First-principles data

When InLaPdPt (P63mc, hexagonal) is calculated with r2SCAN, the distance between the nearest platinum and indium atoms is 2.77 Å, the distance between the nearest palladium and indium atoms is 2.79 Å and the distance between the nearest lanthanum and palladium atoms is 3.09 Å.
When Au11LaPt (C2/m, monoclinic) is calculated with r2SCAN, the unscreened plasma energy of the conduction electrons is 4.45 eV, the unscreened plasma energy (minimum over polarisation directions) is 3.22 eV, the plasmonic FOM (−Re ε/Im ε) at 633 nm is 0.38, the solar-weighted absorptance of an optically thick sample is 36 %, the luminous transmittance of a 10 nm thick film is 27 % and the hyperbolic bandwidth is 0.00 eV.
We ran r2SCAN on FeNi3Zn (C2/m, monoclinic) and found that its 3d-projected local density of states at the Fermi level per eV per iron atom is 0.65, its 3d-projected local density of states at the Fermi level per eV per nickel atom is 0.59 and its 3d-projected local density of states at the Fermi level per eV per zinc atom is 0.012.
When Ge2Rh (I4/mcm, tetragonal) is calculated with r2SCAN, the unscreened plasma energy of the conduction electrons is 5.59 eV, the unscreened plasma energy (minimum over polarisation directions) is 4.85 eV, the lowest bulk plasmon energy is 18.57 eV, the plasmonic FOM (−Re ε/Im ε) at 633 nm is 0.08, the solar-weighted absorptance of an optically thick sample is 42 % and the luminous transmittance of a 10 nm thick film is 24 %.
We ran r2SCAN on LaCo2Sb2 (P4/nmm) and found that its computed band gap with SOC is 0.00 eV.
When Li4O6PdSn (C2, monoclinic) is calculated with r2SCAN, the principal EFG component V_zz at the Sn site is 3.42 ×10²¹ V/m² and the electric field gradient asymmetry η at the tin nucleus is 0.32.
When BiCrO6Po (P-31c, trigonal) is calculated with r2SCAN, the magnetic moment is 0.0 μB/atom.
We ran r2SCAN on MoAl3 (C2/m) and found that its avg. Bader vol. (Mo) is 27.1 Å³ and its avg. Bader vol. (Al) is 10.9 Å³.
When PmNpO4 (P4/mbm) is calculated with r2SCAN (remark: 4f levels left out), the computed bandgap is 0.8 eV.
We ran r2SCAN on AuCuV2 (P4mm, tetragonal) and found that its 3d-projected local density of states at the Fermi level per eV per vanadium atom is 0.19, its 3d-projected local density of states at the Fermi level per eV per copper atom is 0.022 and its 5d-projected local density of states at the Fermi level per eV per gold atom is 0.019.
When YCo9Ge4 (I4/mcm) is calculated with r2SCAN, the occupation n_4d per Y atom is 2.1, the mean energy of the filled yttrium 4d states measured from the Fermi level is -2.77 eV, the occupation n_3d per Co atom is 7.9, the mean energy of the filled cobalt 3d states measured from the Fermi level is -2.36 eV, the occupation n_4s per Ge atom is 1.4 and the mean energy of the filled germanium 4s states measured from the Fermi level is -9.75 eV.
When LiTl2MoF6 (Fm-3m) is calculated with r2SCAN+U, the distance to the convex hull is 0.0 meV atom⁻¹, the density is 7.11 g cm⁻³ and the energy of formation including the spin-orbit interaction is -2.532 eV atom⁻¹.
We ran r2SCAN+SOC on AgK3O6Pb2 (C2/m, monoclinic) and found that its spin splitting of the valence band is 0.00 meV, its linear spin-splitting coefficient for holes is 0.00 eV Å, its spin splitting Δ_CB is 0.00 meV and its conduction-band spin-splitting coefficient α is 0.00 eV Å.
When LuRbSe3Zn (Cmcm, orthorhombic) is calculated with HSE06, the computed smallest direct gap is 3.14 eV and the computed band gap with SOC is 3.00 eV.
We ran r2SCAN+rVV10 on GeLa4Se2Te (P2/m, monoclinic) and found that its mean energy of the filled germanium 4p states measured from the Fermi level is -1.46 eV, its occupation n_5s per Te atom is 1.5, its mean energy of the filled tellurium 5s states measured from the Fermi level is -12.06 eV, its occupation n_5p per Te atom is 4.3, its mean energy of the filled tellurium 5p states measured from the Fermi level is -3.78 eV and its occupation n_4p per Se atom is 4.5.
When Ba2InMg (Fm-3m, cubic) is calculated with r2SCAN, the heat of formation is -0.3 eV atom⁻¹.